Computed values

SnAlF₅(0 0 1) [P2₁/c, #14]; r²SCAN; IP: 7.3 eV
AcN(112̄0) [R3m, #160]; r²SCAN+rVV10; IP: 2.4 eV
ThPbTe₃(1 1 1) [Fddd, #70]; r²SCAN; IP: 5.9 eV
In2GeO2N2 [Imma], (001) surface; r²SCAN+rVV10; IP: 5.6 eV